With rev-vdW-DF2, we obtain for an ordered monolayer of the thiol C12H10S (R-SH → RS* + ½ H2, R = biphenyl-4-yl) on bare W(110) surface (4.72 molecules per nm², 2 per cell) (remark: this kind of calculation missed its lab check) an adlayer thickness from the outermost atom of the uncoated surface to that of the adsorbates, disregarding hydrogen of 10.5 Å. Calculations on an ordered monolayer of the phosphonic acid C6H7O3P (R-PO(OH)2 → RPO3H* + ½ H2, R = phenyl) on bare Cu(111) surface (5.21 molecules per nm², 2 per cell) with rev-vdW-DF2 (remark: this kind of calculation missed its lab check) yield an adlayer thickness from the outermost atom of the uncoated surface to that of the adsorbates, disregarding hydrogen of 7.2 Å. With rev-vdW-DF2, we obtain for an ordered monolayer of the phosphonic acid C6H7O3P (R-PO(OH)2 → RPO3H* + H*, R = phenyl, H* on a surface anion) on pristine (0001) face of the α polymorph of Al₂O₃ (3.41 molecules per nm², 2 per cell) (remark: this kind of calculation missed its lab check; protons moved, so the layer isn't quite the equation's product; includes a rearrangement of the surface) an adlayer thickness from the outermost atom of the uncoated surface to that of the adsorbates, disregarding hydrogen of 7.2 Å. With rev-vdW-DF2, we obtain for an ordered monolayer of the carboxylic acid C12H24O3 (R-COOH → RCOO* + ½ H2, R = 11-hydroxyundecyl) on bare Ru(0001) surface (4.54 molecules per nm², 2 per cell) (remark: this kind of calculation missed its lab check) an adlayer thickness from the outermost atom of the uncoated surface to that of the adsorbates, disregarding hydrogen of 14.4 Å.